Computed values

## In2Ge2O5 (P-3m1)
PBE results
remark: doubtful: the gap is so narrow that the bands may be inverted
mh* (harmonic average over directions): 1.214 m_0